[r²SCAN] SnHfSr₂O₆ (space group C2/m): static εr = 21
[GGA-PBEsol] LiAlS2 (space group P-3m1): static εr = 14